With HSEsol, we obtain for lithium aluminum disulfide (I-42d, No. 122) a computed min. direct gap of 4.41 eV, a density ρ of 2.09 g/cm³ and an energy relative to competing phases of -60 meV atom⁻¹.
Calculations on BPN2F2 (Pc, No. 7) with optB86b-vdW yield a computed min. direct gap of 5.68 eV.
Calculations on rubidium cobalt trichloride (Pm-3m, No. 221) with r²SCAN+rVV10 yield a computed min. direct gap of 1.56 eV.
With r²SCAN+U, we obtain for TlFePdF6 (Pmmm, No. 47) a computed min. direct gap of 1.73 eV.
Calculations on Ba2ZrGeO6 (R-3m, No. 166) with DFT-HSE06 yield a computed min. direct gap of 5.05 eV.
Calculations on In2NF3 (I-42d, No. 122) with DFT-HSE06 yield a computed min. direct gap of 1.95 eV, a density ρ of 6.65 g/cm³ and an energy relative to competing phases of 178 meV atom⁻¹.
Calculations on PbLaMgOsO6 (R3, No. 146) with DFT-r2SCAN yield a computed min. direct gap of 1.29 eV.
With DFT-HSE06, we obtain for SrCaRhH5 (P4/nmm, No. 129) a computed min. direct gap of 1.22 eV.